Simulation summary

- monoclinic TiSiO4 (001) surface (space group P2/c), film thickness 6.7 Å: PBE (remark: doubtful: it includes the strain energy of another functional's geometry) surface energy γ 1.08 J/m^2
- rhombohedral Cd2PI (11-20) surface (space group R3m), film thickness 8.7 Å: LDA (remark: doubtful: it includes the strain energy of another functional's geometry) surface energy γ 0.40 J/m^2
- BaZrO3 (space group I4/mcm), (100) surface, 6.0 Å film: rigid-ion Morse (force field) (remark: doubtful) surface energy γ 1.93 J/m^2
- Cd5S3Se2 (space group R3m), (11-20) surface, 8.5 Å film: PBE surface energy γ 0.29 J/m^2
- orthorhombic TiNbGe4 (110) surface (space group F222), film thickness 8.6 Å: r2SCAN (remark: doubtful: it includes the strain energy of another functional's geometry) surface energy γ 1.84 J/m^2
- CuPt-ordered InGaSb2 (11-20) surface (space group R3m), film thickness 9.1 Å: MACE-MPA-0+D3(BJ) (machine-learned potential) surface energy γ 0.58 J/m^2
- hexagonal TaNb2P3 (11-20) surface (space group P-6m2), film thickness 8.3 Å: SevenNet-0 (machine-learned potential) surface energy γ 1.86 J/m^2
- monoclinic Ga4PAs3 (010) surface (space group Cm), film thickness 4.0 Å: PET-OMAD-S+D3(BJ) (machine-learned potential) surface energy γ 0.85 J/m^2
- Nb2WMo2 (space group I4/mmm), (101) surface, 6.3 Å film: MACE-MPA-0 (machine-learned potential) surface energy γ 2.90 J/m^2
- rhombohedral Ga5Sb4Bi (11-20) surface (space group R3m), film thickness 8.9 Å: SevenNet-l3i5 (machine-learned potential) surface energy γ 0.36 J/m^2
- orthorhombic NiPdGe2 (100) surface (space group Pmn2_1), film thickness 5.3 Å: MACE-MPA-0 (machine-learned potential) surface energy γ 1.15 J/m^2
- tetragonal RhCuAl2 (110) surface (space group P4/mmm), film thickness 6.3 Å: PET-OMat-S (machine-learned potential) surface energy γ 1.32 J/m^2
- half-Heusler MnPtSb (110) surface, film thickness 11.0 Å: r2SCAN+rVV10 (remark: doubtful: it includes the strain energy of another functional's geometry) surface energy γ 1.34 J/m^2
- trigonal InAlN2 (11-20) surface (space group P3m1), film thickness 10.0 Å: PBE surface energy γ 1.27 J/m^2
- orthorhombic ZrGeTe4 (110) surface (space group Cmc2_1), film thickness 7.7 Å: MACE-MPA-0 (machine-learned potential) surface energy γ 0.48 J/m^2
- rock-salt ZrN (space group Fm-3m), (001) surface, 4.6 Å film: PET-OMat-S (machine-learned potential) surface energy γ 1.24 J/m^2
- orthorhombic InGa2PAs2 (100) surface (space group Imm2), film thickness 6.1 Å: r2SCAN surface energy γ 0.75 J/m^2
- tetragonal HfTi2N3 (110) surface (space group I4/mmm), film thickness 4.4 Å: r2SCAN+rVV10 (remark: doubtful: it includes the strain energy of another functional's geometry) surface energy γ 1.87 J/m^2
- orthorhombic MoReS2Te2 (110) surface (space group Imm2), film thickness 5.0 Å: PBE (remark: doubtful: it includes the strain energy of another functional's geometry) surface energy γ 0.46 J/m^2
- orthorhombic CoB (001) surface (space group Pnma), film thickness 7.8 Å: PBE (remark: doubtful: it includes the strain energy of another functional's geometry) surface energy γ 3.12 J/m^2
- rhombohedral GaAlPSb (11-20) surface (space group R3m), film thickness 8.2 Å: PBEsol surface energy γ 0.63 J/m^2
- β-Sn (110) surface (space group I4_1/amd), film thickness 10.3 Å: PBE (remark: doubtful: it includes the strain energy of another functional's geometry) surface energy γ 0.46 J/m^2; vs observed: Sn (I41/amd): mean surface energy 0.68 J/m² (at the melting point)
- orthorhombic WMoSi4 (100) surface (space group Cmmm), film thickness 9.0 Å: PET-OMat-S (machine-learned potential) surface energy γ 2.03 J/m^2
- ZrPdSn (space group F-43m), (110) surface, 8.9 Å film: vdW-DF-cx (remark: doubtful: it includes the strain energy of another functional's geometry) surface energy γ 2.00 J/m^2